DFT results

Task: estimate the DD-RSH-CAM result for the K interstitial in B3 aluminum arsenide.
Answer: nearest-neighbour K–Al distance, charge state +1 2.70 Å